Simulation summary

Task: estimate the RPBE on r2SCAN+rVV10 geometries result for one niobium atom on an unsupported 1T-ZrS₂ monolayer with two sulfur vacancies, one on each side, at the closest possible distance (remark: not checked against measurements; the empty opening is metastable).
Answer: permeation barrier across the sheet, referenced to the landing site 1.79 eV

Task: estimate the DFT-HSE06 result for the N_O–Al_Si complex in zircon (ZrSiO₄) (charge +3, spin 1/2, about C1 symmetry, nucleus: Si with 4 O at 1.62 to 1.64 Å, 3.04 Å from the atom with the most spin) (remark: the isotropic part lacks core polarization).
Answer: isotropic hyperfine constant a(²⁹Si) 0.01 MHz and b(²⁹Si) (A∥ = a + 2b) -0.47 MHz

Task: estimate the DFT-r2SCAN result for interstitial H next to interstitial H in 3C-SiC (F-43m) (3C polytype, charge 0, Cs symmetry, local vibrational mode: the 5th highest of 5, in a phonon gap).
Answer: fractional contribution to the mode kinetic energy from a C neighbour 1.08 Å away from the H of the defect 0.43, fraction of the mode's kinetic energy on the defect H atom nearest to C 0.12 and fractional contribution to the mode kinetic energy from a Si neighbour 1.47 Å away from the H of the defect 0.03

Q: What does RPBE give for Y diffusion along the Σ11 (113)[1-10] symmetric tilt grain boundary in fcc Rh (remark: the same calculation in r2SCAN missed its lab check)?
A: The energy of the segregated solute minus that at its most stable site in bulk Rh is -0.66 eV.

Task: estimate the DFT-HSE06 result for N on O's site next to interstitial H in β-Ga2O3 (C2/m) (on the O site with 3 Ga neighbours at a mean 1.91 Å, net spin 1 μB at charge +3 and 0 μB at charge +2, in a metastable form at charge +2) (remark: the pair isn't bound at some charges; such values missed their lab check).
Answer: PL FWHM (0 K, electron capture, initial charge +3) 0.52 eV

Task: estimate the DFT-HSE06 result for the Y_Zr defect in monoclinic ZrO₂ (charge state +1, total spin 1, approximate point group C1) (remark: a lower, rearranged state exists).
Answer: net spin magnetization summed over all O sites 2.07 electrons, net spin magnetization summed over all Y sites -0.01 electrons and net spin magnetization summed over all Zr sites -0.07 electrons

Task: estimate the r2SCAN with HSE06 band edges result for the K_La defect in hexagonal La₂O₃ (at the chemical-potential limit giving the lowest formation energy, Δμ(K) = -1.71 eV, Δμ(La) = -7.53 eV (elemental references)) (remark: not checked against measurements).
Answer: formation energy (charge 0, Fermi level at VBM) 2.73 eV, formation energy (charge -2, Fermi level at VBM) 4.78 eV and defect formation enthalpy with the Fermi energy at midgap -0.50 eV

Task: estimate the DD-RSH-CAM result for the Nb_B defect in cubic BAs (F4̄3m).
Answer: most positive thermodynamically stable charge state 1 e

Task: estimate the PBEsol on HSE06 geometries result for the Sn_Ga–Mn_Ga complex in alpha-GaN (charge +1, spin 2, about C1 symmetry, nucleus: Ga with 4 N at 1.94 to 1.95 Å, 3.18 Å from the atom with the most spin) (remark: the isotropic part lacks core polarization).
Answer: Fermi contact term for ⁶⁹Ga 20.2 MHz and Ga-69 dipolar hyperfine constant A_dip (A∥ = A_iso + 2A_dip) 1.48 MHz

Task: estimate the r2SCAN ΔSCF on r2SCAN+rVV10 geometries result for a C atom (in C5H12AlO; bonded to 3 H and Al) of reacted AlMe2(OiPr) (split into C5H12AlO (on Ta) and H (on Ta)) on adsorbate-free Ta(110) (at a coverage of 0.81/nm²) (remark: its lab check passed, but had no case like this; other products may be lower; a charge-transfer final state, so the main line may lie higher).
Answer: E_B(C 1s) (E_F = 0, calibrated to one experimental line) 283.73 eV

Q: What does DFT-r2SCAN give for an In atom (bonded to 5 O; to 6 O without the defect; 2.58 Å from the defect) at an O vacancy holding one H (charge +1; as H on metal; the missing O was bonded to 2 In and 1 Ga; nearest metals Ga at 1.9 Å, In at 2.3 Å, In at 2.6 Å, In at 3.2 Å and In at 3.4 Å) in indium gallium oxide (amorphous, 2 In per 1 Ga) (remark: not checked against measurements; a learned potential made the glass; without the cell's charged background, about 0.2 eV higher per unit of positive charge; with the core hole its sign may differ)?
A: The In 1s XPS binding energy shift (initial-state approximation) referenced to the mean of all In sites in the defect-free film is 0.33 eV and the change in the atom's initial-state In 1s binding energy on introducing the defect is 0.26 eV.

Task: estimate the LAK + Landauer transport result for Sc at the (221)[11̄0] Σ9 STGB of bcc Mo (substitutional at Mo site, 1.12 solute atoms/nm²) (remark: the same calculation in r2SCAN missed its lab check on pure metals' clean boundaries; may not be converged).
Answer: solute-induced increase in specific grain boundary resistance -0.041 fΩ m², areal resistance 0.903 fΩ m², 1 − T̄ (T̄ = mean electron transmission probability) 51.0 % and Landauer conductance per unit area 0.5644 ×10¹⁵ S/m²

Q: What does DFT-r2SCAN give for an O atom (neighbours Zn at 1.95 Å (which has 5 O), In at 2.04 Å (5 O), In at 2.10 Å (4 O); 2.86 Å from the defect) at an O vacancy holding one H (charge 0; as H on metal; the missing O was bonded to 2 In and 1 Zn; nearest metals Zn at 1.8 Å, In at 2.2 Å, In at 2.3 Å, Zn at 2.9 Å and Ga at 3.5 Å) in amorphous In-Ga-Zn oxide (In:Ga:Zn = 2:1:2) (remark: not checked against measurements; a learned potential made the glass; it may ionize in a larger cell; this form is never the stable one in HSE06)?
A: The A_iso(¹⁷O) is -65.8 MHz, the smallest-magnitude principal value of the ¹⁷O hyperfine tensor is -51.0 MHz, the principal value of A(¹⁷O) with the second-largest magnitude is -51.2 MHz and the oxygen-17 principal hyperfine parameter A of largest magnitude is -95.1 MHz.

Q: What does DD-RSH-CAM give for the Bi_Zn defect in MgZn₃Se₄ (P4̄3m) (ordered alloy)?
A: The minimum Bi–Se interatomic distance in charge state -1 is 2.78 angstrom and the off-center displacement of Bi (charge state -1) is 0.83 angstrom.

Q: What does HSE06 on r2SCAN geometries give for an In atom (bonded to 5 O at 2.07 to 2.28 Å) (the higher in coupling of 2 such) in indium zinc oxide (amorphous, 1 In per 2 Zn) (pristine, quenched model 6) (remark: such values missed their lab check, which had only other elements; a learned potential made the glass; the sign means little, as η is near 1)?
A: The ¹¹⁵In quadrupolar coupling constant C_Q is 297 MHz.

Q: What does DFT-HSE06 give for Mg on B's site next to Mg on B's site in BN (F-43m) (charge 0, spin 1, about C2v symmetry, nucleus: N with 4 B at 1.54 to 1.58 Å, 2.38 Å from the atom with the most spin, mean of 4 alike) (remark: probably depends on the cell's size)?
A: The net p-electron spin within the atom's projector augmented-wave sphere is 0.032 electrons.

Q: What does binary-encounter-Bethe (BEB) theory on G0W0 levels//ωB97X-D3(BJ) give for gaseous PdCl2(tmeda) (name: dichloro(tetramethylethylenediamine)palladium) (remark: not checked against measurements)?
A: The total electron ionization cross section at 70 eV is 36.8 Å², the total electron ionization cross section at 100 eV is 35.7 Å², the total electron ionization cross section at 200 eV is 28.4 Å², the total electron ionization cross section at 500 eV is 16.7 Å² and the total electron ionization cross section at 1000 eV is 10.1 Å².

Task: estimate the DD-PBE0 result for one F atom replacing one O atom in amorphous In-Ga-Zn oxide (In:Ga:Zn atomic ratio 5:1:3) (site mean) (remark: a learned potential made the glass; not checked against measurements; a lower hop is often missed; one hop doesn't show how mobile it is).
Answer: lowest single-jump migration energy of F (charge +1) 1.47 eV

Q: What does ωB97M-V without VV10//ωB97X-D3(BJ) give for gaseous SeMe(OtBu) (name: (tert-butoxo)(methyl)selenium) (remark: not checked against measurements)?
A: The electronic contribution to the mean static polarizability is 14.4 Å3.

Task: estimate the optB88-vdW on rev-vdW-DF2 geometries result for an ordered monolayer of the carboxylic acid C3H6O2 (R-COOH → RCOO* + ½ H2, R = ethyl) on bare Ir(111) substrate (grafting density 4.49 molecules/nm², 2 per simulation cell) (remark: not checked against measurements; noisy by about 0.05 eV).
Answer: substrate workfunction (WF) before SAM deposition 5.77 eV

Task: estimate the optB88-vdW on rev-vdW-DF2 geometries result for an ordered monolayer of the carboxylic acid C13H23F3O2 (R-COOH → RCOO* + ½ H2, R = 12,12,12-trifluorododecyl) on bare Pt(111) substrate (grafting density 3.75 molecules/nm², 1 per simulation cell) (remark: this kind of calculation missed its lab check; such changes were mostly too negative; noisy by about 0.05 eV).
Answer: work function shift relative to the uncoated surface -0.93 eV

Q: What does harmonic transition-state theory on rev-vdW-DF2 give for the SiCl₃–Cl bond-breaking step SiCl₄* → SiCl₃* + Cl* on Si-terminated t-MoSi₂(112) with 2.4 (CH₃)₃CN nm⁻² preadsorbed (in-plane cell area 1.65 nm²) (remark: this method missed its lab check on clean surfaces' barriers; the barrier may be too high, as the path starts above the reactants' lowest state; the surface itself rearranges; the layer rearranges into a higher form than its reference, and a lower one may exist; the barrier may be too low, as DFT didn't follow the whole path; may be too fast, as any rise to the separated fragments isn't counted)?
A: The log10(k_1/s⁻¹), forward step, T = 200 °C is -4.0, the log10(k_1/s⁻¹), forward step, T = 300 °C is -0.9, the log10(k_1/s⁻¹), forward step, T = 400 °C is 1.2 and the log10 of the reactive sticking coefficient at 300 °C, neglecting site blocking by the layer is -13.5.

Task: estimate the r2SCAN on r2SCAN+rVV10 geometries result for a t-ZrO₂ (101) slab in vacuum (P42/nmc, 6 cation layers) (indexed to lattice parameters 3.6, 3.6 and 5.2 Å, clean slab, each 45 Å² surface cell containing 1 O vacancy and 2 Sm on outermost-layer Zr sites) (remark: the same calculation in r2SCAN+rVV10 missed its lab check; the doped film is only metastable with the dopants in the middle).
Answer: E_seg (vs. film center, < 0 favorable) -0.638 eV per Sm

Q: What does DFT-r2SCAN give for the S_O–F_O complex in monoclinic HfO₂ (ground-state structure at each charge state q) (remark: not checked against measurements)?
A: The V_rel (q = +1, E_F = VBM) is 2.9 Å3, the relaxation volume in charge state +1 with the Fermi level at the conduction band minimum is 3.8 Å3, the strain derivative of the defect formation energy, dE_f/dε, for biaxial tension in the (001) plane, q = +1, E_F at the VBM is -260 meV/% and the strain sensitivity of the charged-state formation energy at the VBM, q = +1, uniaxial tensile stress along [100], signed per unit tensile strain is 11 meV/%.